clean RuAl(110), surface Al atom (bonded to 6 Ru and 3 Al, and to N, C and Co of the adsorbate; 0.2 Å below the adsorbate-free surface's top heavy atom) beside intact adsorbed Co(CO)3(NO), surface coverage 1.00 nm⁻² by RPBE ΔSCF on r2SCAN+rVV10 geometries (remark: its lab check passed, but had no case like this; at best metastable, as a reacted form is lower) => core-level Al 2p3/2 binding-energy shift (relative to the substrate's own line) 0.76 eV
clean α-Al2O3(0001) surface, surface Al atom (bonded to 5 O; 1.5 Å below the adsorbate-free surface's top heavy atom) beside intact adsorbed WF6, surface coverage 0.73 nm⁻² by PBEsol ΔSCF on r2SCAN+rVV10 geometries (remark: its lab check passed, but had no case like this; partly dissociated, with a bond stretched by over 18%; at best metastable, as a reacted form is lower; a bond of the surface opens) => core-level Al 2p3/2 binding-energy shift (relative to the substrate's own line) 0.24 eV